Calculated properties

KICl2 in R-3m was studied in r²SCAN, where its theoretical EP at the smallest direct gap equals 0.00 eV.
Within r²SCAN, kesterite Cu2ZnSnS4 is found to have a theoretical EP at the smallest direct gap of 1.16 eV.
Within r²SCAN+rVV10, cubic CsGeCl3 is found to have a theoretical EP at the smallest direct gap of 10.59 eV.
Within r²SCAN+D4, Te3Cl2 in P2_1/c is found to have a theoretical EP at the smallest direct gap of 0.29 eV.